Calculated properties

formula	case	functional	remark	result
a-InGaZnO (In:Ga:Zn = 1:2:1)	O atom (bonded to 1 In and 2 Ga; to 1 In and 3 Ga without the defect; 3.90 Å from the defect) at an O vacancy (charge +2; the missing O was bonded to 1 In and 2 Ga; nearest metals In at 1.8 Å, Ga at 1.9 Å, Ga at 2.2 Å, Ga at 3.5 Å and Zn at 3.7 Å)	HSE06 on r²SCAN geometries	such values missed their lab check; a learned potential made the glass; includes a lasting rearrangement of the glass	C_Q (e²qQ/h) of ¹⁷O 5.84 MHz
a-InGaZnO (In:Ga:Zn = 1:1:4)	O atom (bonded to 4 Zn; 3.50 Å from the defect) at interstitial H (charge -1; as H on metal; nearest metals In at 1.8 Å, In at 2.0 Å, Zn at 3.0 Å, Zn at 3.0 Å and Zn at 3.2 Å)	LAK on r²SCAN geometries	such values missed their lab check; a learned potential made the glass; usually not the lowest form at this charge; includes a lasting rearrangement of the glass	C_Q (e²qQ/h) of ¹⁷O 0.86 MHz
low-density amorphous InGaZnO4 (5.24 g/cm³)	O atom (bonded to 3 In and 1 Zn; 3.11 Å from the defect) at interstitial H (charge -1; as a hydroxyl; nearest metals Zn at 2.3 Å, Zn at 2.6 Å, In at 2.9 Å, In at 3.0 Å and In at 3.3 Å)	LAK on r²SCAN geometries	such values missed their lab check; a learned potential made the glass; metals trap two of the electrons, and in HSE06 such forms are almost never as stable as charge +1	C_Q (e²qQ/h) of ¹⁷O -1.06 MHz
amorphous Ga2O3	O atom (bonded to 3 Ga; 3.00 Å from the defect) at an O vacancy holding one H (charge -1; as H on metal; the missing O was bonded to 3 Ga; nearest metals Ga at 1.3 Å, Ga at 1.8 Å, Ga at 2.5 Å, Ga at 3.0 Å and Ga at 3.1 Å)	HSE06 on r²SCAN geometries	such values missed their lab check; a learned potential made the glass; metals trap two of the electrons, and in HSE06 such forms are almost never as stable as charge +1	C_Q (e²qQ/h) of ¹⁷O 4.66 MHz
a-InGaZnO (In:Ga:Zn = 1:4:1)	O atom (bonded to 1 In and 2 Ga; 2.99 Å from the defect) at an O vacancy holding one H (charge +1; as H on metal; the missing O was bonded to 1 In and 2 Ga; nearest metals Ga at 1.9 Å, In at 2.5 Å, Ga at 2.9 Å, Ga at 2.9 Å and Ga at 3.3 Å)	r²SCAN	such values missed their lab check; a learned potential made the glass	C_Q (e²qQ/h) of ¹⁷O 5.94 MHz; electric field gradient asymmetry parameter 0.23
amorphous In-Ga-Zn oxide (In:Ga:Zn = 4:1:1)	O atom (bonded to 3 In and 1 Ga at 1.90 to 2.31 Å), defect-free, quenched sample 4	HSE06 on r²SCAN geometries	such values missed their lab check; a learned potential made the glass	C_Q (e²qQ/h) of ¹⁷O 2.40 MHz
a-InGaZnO (In:Ga:Zn = 2:2:1)	O atom (bonded to 3 Ga; 2.56 Å from the defect) at interstitial H (charge -1; as H on metal; nearest metals Zn at 1.7 Å, Ga at 1.7 Å, Ga at 3.1 Å, Ga at 3.4 Å and Zn at 3.5 Å)	LAK on r²SCAN geometries	such values missed their lab check; a learned potential made the glass; usually not the lowest form at this charge	C_Q (e²qQ/h) of ¹⁷O 6.11 MHz
a-InGaZnO (In:Ga:Zn = 1:3:6)	O atom (bonded to 1 Ga and 3 Zn; to 1 In, 1 Ga and 2 Zn without the defect; 3.60 Å from the defect) at interstitial H (charge -1; as a hydroxyl; nearest metals Zn at 2.4 Å, Zn at 2.5 Å, Zn at 2.6 Å, Ga at 2.6 Å and Zn at 3.0 Å)	LAK on r²SCAN geometries	such values missed their lab check; a learned potential made the glass; metals trap two of the electrons, and in HSE06 such forms are almost never as stable as charge +1; includes a lasting rearrangement of the glass	C_Q (e²qQ/h) of ¹⁷O 1.27 MHz
amorphous In-Ga-Zn oxide (In:Ga:Zn = 1:1:2)	O atom (bonded to 1 In, 1 Ga and 2 Zn; 3.09 Å from the defect) at an O vacancy (charge 0; the missing O was bonded to 1 Ga and 2 Zn; nearest metals Ga at 1.5 Å, Zn at 1.6 Å, Zn at 2.0 Å, Zn at 3.5 Å and Zn at 3.6 Å)	r²SCAN	such values missed their lab check; a learned potential made the glass	C_Q (e²qQ/h) of ¹⁷O -2.91 MHz; electric field gradient asymmetry parameter 0.53
amorphous gallium zinc oxide with an atomic Ga:Zn ratio of 1:1	O atom (bonded to 2 Ga and 1 Zn; to 2 Ga and 2 Zn without the defect; 3.83 Å from the defect) at interstitial H (charge +1; as a hydroxyl; nearest metals Ga at 2.4 Å, Ga at 2.4 Å, Ga at 2.9 Å, Ga at 3.1 Å and Ga at 3.7 Å)	r²SCAN	such values missed their lab check; a learned potential made the glass	C_Q (e²qQ/h) of ¹⁷O 3.76 MHz; electric field gradient asymmetry parameter 0.78
a-InGaZnO (In:Ga:Zn = 4:2:3)	O atom (bonded to 1 In, 1 Ga and 1 Zn; 3.36 Å from the defect) at an O vacancy holding one H (charge +1; as H on metal; the missing O was bonded to 2 In and 2 Zn; nearest metals In at 2.0 Å, Zn at 2.2 Å, In at 2.3 Å, Zn at 2.6 Å and In at 3.4 Å)	LAK on r²SCAN geometries	such values missed their lab check; a learned potential made the glass	C_Q (e²qQ/h) of ¹⁷O 3.86 MHz
amorphous indium gallium oxide with an atomic In:Ga ratio of 3:1	O atom (bonded to 2 In and 2 Ga; 2.90 Å from the defect) at an O vacancy holding one H (charge +1; as H on metal; the missing O was bonded to 2 In and 1 Ga; nearest metals Ga at 1.8 Å, In at 2.6 Å, In at 2.6 Å, Ga at 2.9 Å and In at 3.6 Å)	LAK on r²SCAN geometries	such values missed their lab check; a learned potential made the glass	C_Q (e²qQ/h) of ¹⁷O -2.95 MHz
In2O3 in the amorphous state	O atom (bonded to 4 In at 2.10 to 2.33 Å), no defects, quench #3	r²SCAN	such values missed their lab check; a learned potential made the glass	C_Q (e²qQ/h) of ¹⁷O 2.56 MHz; electric field gradient asymmetry parameter 0.69
amorphous In-Ga-Zn oxide (In:Ga:Zn = 2:1:1)	O atom (bonded to 3 In and 1 Zn; 3.35 Å from the defect) at an O vacancy (charge 0; the missing O was bonded to 2 In, 1 Ga and 1 Zn; nearest metals Zn at 1.4 Å, In at 2.3 Å, In at 2.4 Å, Ga at 2.4 Å and Zn at 3.5 Å)	LAK on r²SCAN geometries	such values missed their lab check; a learned potential made the glass; it may ionize in a larger cell; the sign means little, as η is near 1	C_Q (e²qQ/h) of ¹⁷O 2.34 MHz
amorphous Ga-Zn oxide (Ga:Zn = 1:5)	O atom (bonded to 4 Zn; 3.97 Å from the defect) at interstitial H (charge -1; as a hydroxyl; nearest metals Zn at 2.4 Å, Zn at 2.4 Å, Zn at 2.6 Å, Zn at 2.6 Å and Zn at 3.3 Å)	LAK on r²SCAN geometries	such values missed their lab check; a learned potential made the glass; it may ionize in a larger cell; metals trap two of the electrons, and in HSE06 such forms are almost never as stable as charge +1; includes a lasting rearrangement of the glass; the sign means little, as η is near 1	C_Q (e²qQ/h) of ¹⁷O 2.12 MHz
amorphous In-Ga-Zn oxide (In:Ga:Zn = 3:1:1)	O atom (bonded to 2 In and 2 Zn; 2.67 Å from the defect) at an O vacancy (charge 0; the missing O was bonded to 2 In and 1 Zn; nearest metals In at 1.7 Å, Zn at 1.8 Å, In at 1.9 Å, In at 3.3 Å and Zn at 3.3 Å)	r²SCAN	such values missed their lab check; a learned potential made the glass; it may ionize in a larger cell; includes a lasting rearrangement of the glass	C_Q (e²qQ/h) of ¹⁷O -2.53 MHz; electric field gradient asymmetry parameter 0.78
a-InGaZnO (In:Ga:Zn = 5:1:6)	O atom (bonded to 3 In and 1 Zn; 3.76 Å from the defect) at interstitial H (charge -1; as a hydroxyl; nearest metals Zn at 2.4 Å, In at 2.6 Å, In at 2.8 Å, In at 2.9 Å and In at 3.1 Å)	HSE06 on r²SCAN geometries	such values missed their lab check; a learned potential made the glass; metals trap two of the electrons, and in HSE06 such forms are almost never as stable as charge +1; includes a lasting rearrangement of the glass	C_Q (e²qQ/h) of ¹⁷O 2.91 MHz
amorphous indium gallium oxide with an atomic In:Ga ratio of 1:2	O atom (bonded to 1 In and 3 Ga; 3.86 Å from the defect) at an O vacancy holding two H (charge +2; as one H on metal and a hydroxyl; the missing O was bonded to 1 In and 2 Ga; nearest metals Ga at 1.8 Å, In at 2.1 Å, Ga at 2.2 Å, In at 3.3 Å and Ga at 3.6 Å)	HSE06 on r²SCAN geometries	such values missed their lab check; a learned potential made the glass; the structure isn't a minimum in HSE06	C_Q (e²qQ/h) of ¹⁷O 4.53 MHz
amorphous indium zinc oxide with an atomic In:Zn ratio of 5:1	O atom (bonded to 4 In; 3.37 Å from the defect) at an O vacancy holding two H (charge +2; as one H on metal and a hydroxyl; the missing O was bonded to 3 In; nearest metals In at 2.1 Å, In at 2.1 Å, In at 2.3 Å, In at 3.4 Å and In at 3.6 Å)	r²SCAN	such values missed their lab check; a learned potential made the glass; includes a lasting rearrangement of the glass	C_Q (e²qQ/h) of ¹⁷O -2.94 MHz; electric field gradient asymmetry parameter 0.38
amorphous indium gallium oxide with an atomic In:Ga ratio of 1:1	O atom (bonded to 4 In at 2.19 to 2.38 Å), no defects, quench #3	r²SCAN	such values missed their lab check; a learned potential made the glass	C_Q (e²qQ/h) of ¹⁷O -1.42 MHz; electric field gradient asymmetry parameter 0.79
amorphous Ga-Zn oxide (Ga:Zn = 2:1)	O atom (bonded to 3 Ga; 2.74 Å from the defect) at an O vacancy (charge 0; the missing O was bonded to 2 Ga and 1 Zn; nearest metals Ga at 1.5 Å, Ga at 1.7 Å, Zn at 2.2 Å, Ga at 3.2 Å and Ga at 3.3 Å)	LAK on r²SCAN geometries	such values missed their lab check; a learned potential made the glass	C_Q (e²qQ/h) of ¹⁷O 5.10 MHz
amorphous In-Ga-Zn oxide (In:Ga:Zn = 2:1:2)	O atom (bonded to 2 Ga and 1 Zn; 2.59 Å from the defect) at interstitial H (charge -1; as H on metal; nearest metals Zn at 1.6 Å, In at 2.1 Å, Zn at 2.5 Å, Ga at 2.5 Å and Zn at 3.2 Å)	HSE06 on r²SCAN geometries	such values missed their lab check; a learned potential made the glass; usually not the lowest form at this charge; includes a lasting rearrangement of the glass	C_Q (e²qQ/h) of ¹⁷O 5.92 MHz
amorphous In-Ga-Zn oxide (In:Ga:Zn = 2:3:1)	O atom (bonded to 1 In, 1 Ga and 1 Zn; to 2 In, 1 Ga and 1 Zn without the defect; 3.58 Å from the defect) at an O vacancy (charge +2; the missing O was bonded to 1 In, 1 Ga and 1 Zn; nearest metals In at 2.8 Å, Zn at 2.9 Å, Ga at 3.1 Å, In at 3.3 Å and Ga at 3.5 Å)	LAK on r²SCAN geometries	such values missed their lab check; a learned potential made the glass; includes a lasting rearrangement of the glass	C_Q (e²qQ/h) of ¹⁷O 5.14 MHz
amorphous indium gallium oxide with an atomic In:Ga ratio of 2:1	O atom (bonded to 2 In and 2 Ga; 3.17 Å from the defect) at an O vacancy holding two H (charge +2; as one H on metal and a hydroxyl; the missing O was bonded to 4 In; nearest metals In at 2.1 Å, In at 2.2 Å, In at 2.3 Å, In at 2.6 Å and In at 3.6 Å)	LAK on r²SCAN geometries	such values missed their lab check; a learned potential made the glass	C_Q (e²qQ/h) of ¹⁷O -1.91 MHz